Calculated properties

crystal & symmetry & case & theory & ΔE vs. competing-phase mixture (PBEsol) [meV/atom] \\
\hline
Na6Ag7 & R-3m & compare: mixture & PBEsol against the same mixture relaxed again & 16 \\